First-principles data

Formula  Symmetry  Case  Theory  Remark  Result
Si–Cl bond scission by HF2⁻(aq) in the Si(SiH3)3–Cl cluster representing a halogen-etched Si surface  -  explicit solvation by 2 further H2O, 1 mol dm⁻³ etchant, by an associative mechanism  PBE0-D3(BJ)/SMD//B3LYP-D4  this method missed its lab check; rough, as its top isn't a saddle  free energy of activation ΔG_act (25 °C, max. rise from reactants or any prior minimum) 26.0 kJ/mol; log10(k_Eyring/s⁻¹) per bond at 25 °C with 1 mol/L etchant 8.2
bixbyite In2O3  Ia-3  vanadium (V, which isn't a vacancy) on In's site, charge +1, spin 1/2, on the In site with 6 O at a mean 2.19 Å, about C2 symmetry, nucleus: In with 6 O at 2.13 to 2.26 Å, 3.35 Å from the atom with the most spin, mean of 2 alike  PBEsol on HSE06 geometries  the isotropic part lacks core polarization  ¹¹⁵In isotropic hyperfine constant 260 MHz; axial component of the ¹¹⁵In hyperfine tensor, (A∥ − a_iso)/2 2.98 MHz
baddeleyite (ZrO2)  -  (Si_Zr + Ge_Zr) complex, charge 0, C1 symmetry, local vibrational mode: the highest of 2, mainly a stretch of O-Si  r²SCAN  its lab check passed, but had no case like this  ν_harm 939 cm^-1; harmonic LVM frequency ω with ³⁰Si instead of ²⁸Si as the defect Si atom 933 cm^-1; harmonic wavenumber after ¹⁶O → ¹⁸O isotopic substitution of one oxygen atom 1.64 Å from the defect's silicon 903 cm^-1
a Si vacancy near the interface of HfO2 on Si(001)  -  1.6 Å into the Si from interface 2, the lower (001) face of Si against HfO2, at a site bonded to 4 Si  HSE06  one site in one model; the defect moves or rebonds away from this site; includes a wider rearrangement of the stack; not converged with the cell's size; this method missed its lab check  vertical transition level relative to the Si valence band maximum, q = +2 → +1 0.59 eV; E_relax after vertical transition (+2 → +1) 0.25 eV; vertical transition level relative to the Si valence band maximum, q = +1 → +2 0.08 eV; E_relax after vertical transition (+1 → +2) 0.26 eV; total mass-weighted displacement, +2/+1 2.8 amu^½ Å
reaction Ir(acac)(CO)2* + O* → Ir(CH3C(O)CHC(CH2)O)(CO)2* + OH* on Ir(100)  -  acac: acetylacetonate  harmonic transition-state theory on optB88-vdW//rev-vdW-DF2  the same calculation in rev-vdW-DF2 missed its lab check on barriers; no saddle was found on the path  log10 of the forward rate constant in s⁻¹ at 200 °C, per site at unit coverages 4.7; log10 of the forward rate constant in s⁻¹ at 300 °C, per site at unit coverages 6.1; log10 of the forward rate constant in s⁻¹ at 400 °C, per site at unit coverages 7.0; log₁₀(k_−1/s⁻¹), reverse step, per site with θ = 1 for each reacting adsorbate, T = 300 °C -0.5
C  Fd-3m  interstitial oxygen atom at a 90° Shockley partial dislocation, Burgers vector 1/6⟨112⟩, line along ⟨110⟩, glide plane (111), core structure: glide set, with the double-period reconstruction, one defect per 10.1 Å of line  HSE06 on r²SCAN geometries  the same calculation in r2SCAN missed its lab check in Si  defect–dislocation interaction energy, attraction counted as positive, Fermi energy 0.01 eV above the valence band edge 5.84 eV; defect–dislocation interaction energy, attraction counted as positive, Fermi energy 4.81 eV above the valence band edge 5.84 eV
monoclinic HfO2  P2_1/c  (Li_i + Ti_Hf) complex, net spin moment: 0 μB for charge +1, 1 μB for charge 0  HSE06  the host also self-traps holes; such energies were too low in their lab check  vertical transition energy for radiative hole capture, initial charge state 0 2.35 eV; Franck-Condon photoionization energy for hole release from charge +1 4.48 eV
interstitial hydrogen in amorphous gallium zinc oxide (Ga:Zn = 1:1)  -  162-atom supercell, sample 1  DD-PBE0 + transition-state theory with r²SCAN prefactors  a learned potential made the glass; the activation energy is too high, to judge by measurements  common logarithm of the pre-exponential diffusion constant D₀ in cm² s⁻¹, charge state +1, 100 to 400 °C -0.5
O2 adsorbed on Pt(111), with a quarter layer of O in fcc hollows (2×2)  -  coverage 0.94 per nm², intact  vdW-DF2  not checked against measurements  binding energy to the surface (negative if bound) -0.33 eV
aqueous PAA + HF oxidation of the Ge–Si bond of GeH2(OH)–SiH3, a SiGe cluster model  -  3 extra explicit H2O, preassociated etchant at 1 mol/L, multistep oxidation  PBE0-D3(BJ)/SMD//B3LYP-D4  this method missed its lab check; the change with temperature is unreliable; ωB97M-V's barriers for Ge and SiGe are far above those from measured etch rates  base-10 logarithm of the per-bond Eyring rate in s⁻¹ at 80 °C and a pre-associated etchant concentration of 1 mol L⁻¹ -1.4
the reaction Al(CH3CH(CH2)CH3)2* + CuCl* → Al(CH3CH(CH2)CH3)2Cl* + Cu* on Al/Cu-terminated η2-CuAl(001) (axes b < c < a)  -  -  harmonic transition-state theory on RPBE//rev-vdW-DF2  -  log10 of the forward rate constant in s⁻¹ at 200 °C, per site at unit coverages 9.2; log10 of the forward rate constant in s⁻¹ at 300 °C, per site at unit coverages 9.8; log10 of the forward rate constant in s⁻¹ at 400 °C, per site at unit coverages 10.3; log₁₀(k_−1/s⁻¹), reverse step, per site with θ = 1 for each reacting adsorbate, T = 300 °C 10.9
an adlayer of atomic Cl on Al/Cu-terminated θ-CuAl2(101)  -  1.41 nm² cell  RPBE//rev-vdW-DF2  not checked against measurements  adsorbate formation energy averaged over the layer, 0.7 nm⁻², with the chemical potential set by Cl2(g) -2.13 eV; adsorbate formation energy averaged over the layer, 2.8 nm⁻², with the chemical potential set by Cl2(g) -2.10 eV; adsorbate formation energy averaged over the layer, 4.3 nm⁻², with the chemical potential set by Cl2(g) -2.08 eV; adsorbate formation energy averaged over the layer, 5.7 nm⁻², with the chemical potential set by Cl2(g) -1.98 eV